| Compound | Space group | Case | Theory | Remark | Result |
|---|---|---|---|---|---|
| SiH2(NHtBu)2 adsorbed on α-cristobalite SiO2(101) with 4.9 F per nm² | - | molecular adsorbate, areal density 0.61 nm⁻² | r2SCAN+rVV10 | - | E_def(surface) 0.03 eV; ΔE_def of the adsorbate 0.03 eV; interaction energy (E_int) of the distorted fragments, adsorbate and surface -0.67 eV; dispersion component of the adsorption energy from the nonlocal correlation functional -0.44 eV |
| amorphous phase of Zr2Al2O7 | - | reaction Zr-O + H2 → Zr-H + H-O of one molecule with one Zr-O bond, for one 2.21 Å Zr–O linkage taken as typical, its attacked Zr having 7 bonds to O and its outgoing O having 2 to Al and 1 to Zr, at 97° and 139° to the linkage | transition-state theory on r2SCAN+rVV10 | not checked against measurements; a learned potential made the glass; the search is unsure in glasses with a metal; rough, as the saddle's unstable mode wasn't resolved; the attacked bond doesn't fully break; a higher saddle may lie on the way; no tunnelling or back reaction | decadic logarithm of the rate in s⁻¹, normalised per bond, with the dissolved molecules in equilibrium with 1 bar of gas at 400 °C -13.2; decadic logarithm of the rate in s⁻¹, normalised per bond, with the dissolved molecules in equilibrium with 1 bar of gas at 900 °C -5.1 |
| hydroxylated m-HfO2(001) at a bridging OH coverage of 7.6 nm⁻² | - | Cl atom (in AlCl2; bonded to Al, and to Hf of the surface; accepting an H bond from O) of the adsorbed product of the step O-H* + AlCl3 → O-AlCl2* + HCl, coverage = 0.95/nm2 | r2SCAN+rVV10 | the product may have lower forms | Cl–Al bond length 2.30 angstrom; Cl(adsorbate)-Hf(surface) bond distance 2.69 angstrom; length of the hydrogen bond accepted from oxygen, measured between H and the acceptor 2.42 angstrom; height z (z = 0 at the top heavy atom of the adsorbate-free surface) 1.2 angstrom |
| InGaZnO4 | P2/m | Tc on Ga's site, Ga and Zn ordered in rows, charge 0, spin 2, about Cs symmetry, nucleus: Zn with 4 O at 1.97 to 2.03 Å, 3.14 Å from the atom with the most spin, mean of 2 alike | DD-PBE0 on HSE06 geometries | the isotropic part lacks core polarization | a_iso(⁶⁷Zn) 2.54 MHz; ⁶⁷Zn dipolar hyperfine coupling T (A∥ = a_iso + 2T) 0.16 MHz |
| A-La2O3 | - | Si replacing La next to Si replacing La (Si_La–Si_La), charge 0, C1 but nearly Cs symmetry, atom: the defect's Si with the longer distance to its nearest O, with 3 O and 1 La as neighbours | r2SCAN | - | single-atom spring constant k_max along the stiffest direction with all other atoms clamped 24.7 eV/Å²; on-site force constant along the intermediate principal axis (all other atoms fixed) 22.8 eV/Å²; lowest eigenvalue of the single-atom Hessian (all other atoms frozen) 13.0 eV/Å² |
| clean Mo(110) surface | - | band of the symmetric C-H stretch of CH3 bonded to C (2 modes per cell) at the reacting site after the step AlMe2(OiPr) → AlMe(OiPr)* + Me*, cell area 1.1 nm² | r2SCAN+rVV10 | not checked against measurements; the product may have lower forms | IR intensity per cell from the dynamic dipole normal to the surface 3.2 km/mol |
| Cl-covered In0.5Ga0.5As(110) at a coverage of 11.0 Cl atoms/nm², starting from the clean surface | - | 1.46 nm² surface cell | r2SCAN+rVV10 | a rebuilt layer, which a real surface needn't reach; from a provisional projection; the alloy is an ordered stand-in | mean ICOHP per Cl–In bond for added Cl coordinated to 2 In and lying more than 0.6 Å below at least one of them -3.48 eV; average ICOBI-derived bond order between added Cl and its bonded In neighbors (2 in all, at least one more than 0.6 Å above it) 0.49 |
| unsupported (-111) nanosheet comprising 6 cationic layers of m-HfO2 (P21/c) | - | with 2 H2O taken up on each face, doped with 1 Ti for Hf per 44 Å² cell, dopants in the outermost cation layer | LDA on r2SCAN+rVV10 geometries | the same calculation in r2SCAN+rVV10 missed its lab check | segregation energy relative to the slab center (negative = favorable) -0.128 eV per Ti |